{"formula": "substitutional Ti at the Si site near the interface between SiO2 and the polar faces of 4H-SiC", "case": "SiO2 on carbon-face (000-1) 4H-SiC, site in the SiC 1.3 Å away from interface 2, with 4 nearest-neighbour C", "xc": "TASK", "remark": "one site in one model; includes a wider rearrangement of the stack; not converged with the cell's size; its depth differs with its charge", "defect effective U parameter centered on charge state -2 [eV]": 2.30}
{"formula": "vacant O site near the boundary between non-crystalline La2O3 and non-crystalline HfO2", "case": "distance to interface 1 = 1.3 Å, in a-HfO2, nearest neighbors 3 × Hf, 1 × La", "xc": "HISS", "remark": "one site in one model; a nearby site is lower; a lower state of another sort isn't counted; includes a wider rearrangement of the stack; the same calculation in HSE06 missed its lab check", "defect effective U parameter centered on charge state 0 [eV]": 0.80}
{"formula": "P vacancy (V_P) near the heterojunction of pseudomorphic In0.5Ga0.5P with GaAs(001)", "case": "distance into In0.5Ga0.5P from interface 1: 3.5 Å, first coordination shell of 2 Ga and 2 In", "xc": "HISS", "remark": "one site in one model; the same calculation in HSE06 missed its lab check", "defect effective U parameter centered on charge state 0 [eV]": 0.16}
{"formula": "O interstitial in amorphous In-Ga-Zn-O (In:Ga:Zn = 1:2:1)", "case": "at a site where it rests at charge 0 as a peroxide ion, with O bonded to Ga at 1.93 Å, Zn at 1.99 Å, and O bonded to Ga at 1.84 Å", "xc": "HISS", "remark": "a learned potential made the glass; not checked against measurements, and a related check on crystals missed; a single hole may be bound too weakly; one site in one model", "effective correlation energy U [eV]": -0.85}
{"formula": "H interstitial near the amorphous HfO2/amorphous SiO2 interface", "case": "0.1 Å from interface 1 in a-HfO2, bonded to 1 O for q = +1 and to 1 Si for q = -1", "xc": "TASK", "remark": "one site in one model; includes a wider rearrangement of the stack; the H stays a proton, with its electrons on the stack's own atoms; not converged with the cell's size; the same calculation in HSE06 missed its lab check", "defect effective U parameter centered on charge state 0 [eV]": -3.12}
{"formula": "Ge vacancy defect near the (001) Ge/GeO2 interface", "case": "0.9 Å into the Ge from interface 1, at a site bonded to 2 Ge + 2 O", "xc": "hybrid DFT (HSE06)", "remark": "one site in one model; the defect moves or rebonds away from this site; includes a wider rearrangement of the stack; the carrier is trapped on other atoms nearby; not converged with the cell's size; this method missed its lab check", "defect effective U parameter centered on charge state -1 [eV]": -0.71}
{"formula": "O interstitial near the amorphous Al2O3/amorphous In3GaZn2O8 interface", "case": "3.4 Å into amorphous In3GaZn2O8 from interface 2, bonded to 1 In + 1 O + 1 Zn at charge 0 and to 1 In + 2 Zn at charge -2", "xc": "TASK", "remark": "one site in one model; the defect moves or rebonds away from this site; not converged with the cell's size; its depth differs with its charge; the same calculation in HSE06 missed its lab check", "defect effective U parameter centered on charge state -1 [eV]": -0.92}
{"formula": "O interstitial near the amorphous ZrO2/amorphous Al2O3 interface", "case": "within amorphous ZrO2, 5.3 Å off interface 1, attached to 3 Zr in charge state q = +2, to 3 Zr in charge state q = -2", "xc": "DFT (r2SCAN)", "remark": "one site in one model; the defect moves or rebonds away from this site; not converged with the cell's size; its depth differs with its charge; the same calculation in HSE06 missed its lab check", "defect effective U parameter centered on charge state +1 [eV]": -0.38}
{"formula": "interstitially incorporated H close to where an amorphous HfO2 film meets a single layer of WS2", "case": "monolayer WS2, 0.4 Å from interface 1, O CN = 1 at q = +1, Hf CN = 1 at q = -1", "xc": "TASK", "remark": "one site in one model; its depth differs with its charge; the same calculation in HSE06 missed its lab check", "defect effective U parameter centered on charge state 0 [eV]": -3.27}
{"formula": "vacant O site near the boundary between non-crystalline ZrO2 and non-crystalline SiO2", "case": "2.0 Å from interface 2 in a-ZrO2, coordinated by 3 Zr", "xc": "DFT (r2SCAN)", "remark": "one site in one model; not converged with the cell's size; a lower structure may be missing; the same calculation in HSE06 missed its lab check", "defect effective U parameter centered on charge state +1 [eV]": -0.34}
{"formula": "In substituting for P near the interface between Al2O3 and In-terminated InP(001)", "case": "4.7 Å into the InP from interface 2, the lower cation-terminated (001) face of InP against Al2O3, at a site bonded to 4 In", "xc": "HISS", "remark": "one site in one model; includes a wider rearrangement of the stack; not converged with the cell's size; the same calculation in HSE06 missed its lab check", "defect effective U parameter centered on charge state +3 [eV]": 0.16, "defect effective U parameter centered on charge state +2 [eV]": 0.22}
{"formula": "N_O in amorphous In-Zn oxide (In:Zn = 1:5)", "case": "at an O site with original Zn–O bonds of 2.08 and 2.08 Å and In–O bonds of 2.20 and 2.31 Å", "xc": "HSE06 (relaxed in HSE06)", "remark": "a learned potential made the glass; not checked against measurements, and a related check on crystals missed; one site in one model; includes a lasting rearrangement of the glass", "effective correlation energy U [eV]": -0.49}
{"formula": "Al vacancy near the heterointerface of Al0.5Ga0.5N grown pseudomorphically on GaN(0001)", "case": "d = 1.6 Å from interface 1 into Al0.5Ga0.5N, the Ga face (0001) of GaN against Al0.5Ga0.5N, 4-fold N coordination", "xc": "TASK", "remark": "one site in one model; the same calculation in HSE06 missed its lab check", "defect effective U parameter centered on charge state -1 [eV]": 0.43, "defect effective U parameter centered on charge state -2 [eV]": 0.38}
{"formula": "O interstitial in amorphous Ga-Zn-O (Ga:Zn = 1:1)", "case": "at a site where it rests at charge 0 as a peroxide ion, with O bonded to Zn at 1.96 Å, Zn at 2.07 Å, and O bonded to Zn at 2.03 Å, Zn at 2.16 Å, Zn at 2.19 Å, Zn at 2.42 Å", "xc": "DD-PBE0", "remark": "a learned potential made the glass; not checked against measurements, and a related check on crystals missed; a single hole may be bound too weakly; one site in one model; may include the glass's own relaxation; a lower form of another sort isn't counted", "effective correlation energy U [eV]": -1.17}
{"formula": "near-interface O_i at the GaN(0001)/HfO2 interface", "case": "1.0 Å into the amorphous HfO2 from interface 1, the Ga face, (0001), of GaN against HfO2, bonded to 2 Ga + 1 N at charge +2, bonded to 1 Ga + 2 Hf at charge -2", "xc": "HISS", "remark": "one site in one model; the defect moves or rebonds away from this site; its depth differs with its charge; the same calculation in HSE06 missed its lab check", "defect effective U parameter centered on charge state +1 [eV]": 0.00}
{"formula": "vacant O site near the boundary between non-crystalline HfO2 and non-crystalline Al2O3", "case": "4.1 Å from interface 1 in a-Al2O3, coordinated by 3 Al", "xc": "HISS", "remark": "one site in one model; a nearby site is lower; a lower state of another sort isn't counted; not converged with the cell's size; a lower structure may be missing; the same calculation in HSE06 missed its lab check", "defect effective U parameter centered on charge state +1 [eV]": -0.60}
{"formula": "N on O's site in amorphous Ga-Zn oxide (Ga:Zn = 2:1)", "case": "mean over sites", "xc": "DFT (r2SCAN)", "remark": "a learned potential made the glass; not checked against measurements, and a related check on crystals missed; a single hole may be bound too weakly", "effective correlation energy U [eV]": 0.36}
{"formula": "an Al vacancy near the interface of Si3N4 on the polar faces of Al0.25Ga0.75N", "case": "1.4 Å into the Al0.25Ga0.75N from interface 2, the N face, (000-1), of Al0.25Ga0.75N against Si3N4, at a site bonded to 4 N", "xc": "hybrid DFT (HSE06)", "remark": "one site in one model; includes a wider rearrangement of the stack; a broken-symmetry spin state; this method missed its lab check", "defect effective U parameter centered on charge state +1 [eV]": 0.86, "defect effective U parameter centered on charge state 0 [eV]": -0.22}
{"formula": "O interstitial near the amorphous Al2O3/amorphous InGa3Zn2O8 interface", "case": "within amorphous InGa3Zn2O8, 0.2 Å off interface 1, attached to 1 O in charge state q = +2, to 2 Ga and 2 Zn in charge state q = -2", "xc": "TASK", "remark": "one site in one model; includes a wider rearrangement of the stack; the defect moves or rebonds away from this site; its depth differs with its charge; the same calculation in HSE06 missed its lab check", "defect effective U parameter centered on charge state 0 [eV]": -0.70}
{"formula": "interstitial H near the HfO2/InP(001) interface, the InP being In-terminated", "case": "0.5 Å into the amorphous HfO2 from interface 2, the lower cation-terminated (001) face of InP against HfO2, bonded to 1 H at charge +1, bonded to 1 Hf + 1 In at charge -1", "xc": "DFT (r2SCAN)", "remark": "one site in one model; the defect moves or rebonds away from this site; a charge may be bound only by the small cell; the same calculation in HSE06 missed its lab check", "defect effective U parameter centered on charge state 0 [eV]": -0.07}
{"formula": "Si vacancy defect near the (001) Si/Si2N2O interface", "case": "d = 3.5 Å into Si from interface 1, 4 bonded Si neighbours", "xc": "TASK", "remark": "one site in one model; a nearby site is lower; a lower state of another sort isn't counted; a broken-symmetry spin state; the same calculation in HSE06 missed its lab check", "defect effective U parameter centered on charge state +1 [eV]": 0.40, "defect effective U parameter centered on charge state 0 [eV]": 0.71, "defect effective U parameter centered on charge state -1 [eV]": 0.41, "defect effective U parameter centered on charge state -2 [eV]": 0.47}
{"formula": "Ga_i near the amorphous SiO2/amorphous InGaZnO4 interface, model 2", "case": "0.9 Å into amorphous InGaZnO4 from interface 2, bonded to 5 O at charge +3 and to 3 O + 1 Si at charge +1", "xc": "DFT (r2SCAN)", "remark": "one site in one model; includes a wider rearrangement of the stack; not converged with the cell's size; an unsure charge correction; its depth differs with its charge; the same calculation in HSE06 missed its lab check", "defect effective U parameter centered on charge state +2 [eV]": -3.77}
{"formula": "interstitial H near the HfO2/Si(001) interface", "case": "0.5 Å into the Si from interface 2, the lower (001) face of Si against HfO2, bonded to 1 O at charge +1, bonded to 2 Hf at charge -1", "xc": "TASK", "remark": "one site in one model; its depth differs with its charge; the same calculation in HSE06 missed its lab check", "defect effective U parameter centered on charge state 0 [eV]": -2.33}
{"formula": "substitutional silicon (Si_Al) near the interface in an amorphous Al2O3-on-SiO2 stack, both layers amorphous", "case": "1.0 Å from interface 2 in a-Al2O3, coordinated by 4 O", "xc": "HISS", "remark": "one site in one model; the same calculation in HSE06 missed its lab check", "defect effective U parameter centered on charge state 0 [eV]": -0.74}
{"formula": "substitutional N on the O site near the interface of SiO2 on the polar faces of Al0.25Ga0.75N", "case": "2.2 Å into the a-SiO2 layer from interface 1 with the (0001) metal face of Al0.25Ga0.75N, bonded to 2 Si", "xc": "hybrid DFT (HSE06)", "remark": "one site in one model; includes a wider rearrangement of the stack; this method missed its lab check", "defect effective U parameter centered on charge state +1 [eV]": 0.40, "defect effective U parameter centered on charge state 0 [eV]": 0.04, "defect effective U parameter centered on charge state -1 [eV]": 3.75}
{"formula": "vacant O site near the boundary between non-crystalline La2O3 and non-crystalline SiO2", "case": "2.2 Å from interface 2 in a-La2O3, coordinated by 4 La", "xc": "hybrid DFT (HSE06)", "remark": "one site in one model; a nearby site is lower; a lower state of another sort isn't counted; not converged with the cell's size; a lower structure may be missing; this method missed its lab check", "defect effective U parameter centered on charge state +1 [eV]": 0.14}
{"formula": "oxygen vacancy (V_O) in the vicinity of the Al2O3/Si(001) interface", "case": "lower Si(001)/a-Al2O3 interface (interface 2), 5.3 Å into the a-Al2O3, site bonded to 3 Al", "xc": "DFT (r2SCAN)", "remark": "one site in one model; includes a wider rearrangement of the stack; not converged with the cell's size; a lower structure may be missing; the same calculation in HSE06 missed its lab check", "defect effective U parameter centered on charge state +1 [eV]": -0.94}
{"formula": "Hf_Si near the interface of amorphous SiO2 capped with orthorhombic Hf0.5Zr0.5O2(100)", "case": "1.0 Å from interface 2 in a-SiO2, coordinated by 5 O", "xc": "TASK", "remark": "one site in one model; involves a charge at which the stack's own anions bond to each other; the same calculation in HSE06 missed its lab check", "defect effective U parameter centered on charge state +1 [eV]": -0.63}
{"formula": "an interstitial O2 molecule in amorphous In-Ga-Zn oxide (In:Ga:Zn = 3:1:1)", "case": "mean over sites beside voids", "xc": "DFT (r2SCAN)", "remark": "a learned potential made the glass; not checked against measurements, and a related check on crystals missed", "effective correlation energy U [eV]": 0.15}
{"formula": "interstitially incorporated H close to where an amorphous Al2O3 film meets a single layer of MoS2", "case": "monolayer MoS2, 0.3 Å from interface 2, O CN = 1 at q = +1, S CN = 1 at q = -1", "xc": "HISS", "remark": "one site in one model; includes a wider rearrangement of the stack; its depth differs with its charge; the same calculation in HSE06 missed its lab check", "defect effective U parameter centered on charge state 0 [eV]": -3.20}
{"formula": "O at an interstitial site near the interface between (001)-oriented bixbyite In2O3 and an amorphous Al2O3 overlayer", "case": "2.7 Å into the amorphous Al2O3 layer from interface #2, charge-+2 geometry bonded to 1 Al + 1 In + 1 O, charge--2 geometry bonded to 2 Al + 2 In", "xc": "DFT (r2SCAN)", "remark": "one site in one model; not converged with the cell's size; its depth differs with its charge; the same calculation in HSE06 missed its lab check", "defect effective U parameter centered on charge state +1 [eV]": -0.12}
{"formula": "N interstitial near the amorphous Al2O3/amorphous InGaZn4O7 interface", "case": "in a-InGaZn4O7, 1.7 Å from interface 1, nearest neighbours 1 Al + 2 O (q = +3) and 1 O + 3 Zn (q = -1)", "xc": "hybrid DFT (HSE06)", "remark": "one site in one model; not converged with the cell's size; its depth differs with its charge; this method missed its lab check", "defect effective U parameter centered on charge state +2 [eV]": 1.52, "defect effective U parameter centered on charge state +1 [eV]": -0.49}